DFT results

When the reaction O-H* + Hf(NMe2)4 → O-Hf(NMe2)3* + HNMe2 (Hf(NMe2)4 = tetrakis(dimethylamido)hafnium) at a full inhibitor layer of trimethoxy(phenyl)silane (bound by SiPh(OMe)3 + H* → SiC8H11O2* + CH4O; 2.5 per nm²), less one molecule per cell, on amorphous HfO₂ with 6.7 OH per 100 Å² of surface (1.19 nm² periodic slab model) is calculated with r2SCAN+rVV10 (remark: a surface atom is drawn up, over an unknown barrier; an unconfirmed saddle; one patch of a glass that a learned potential made; the reference layer relaxed to a lower form), the reacting H-N distance at the transition state is 1.74 Å, the reacting Hf-O distance at the transition state is 2.78 Å, the reacting O-H distance at the transition state is 1.00 Å and the reacting Hf-N distance at the transition state is 2.09 Å.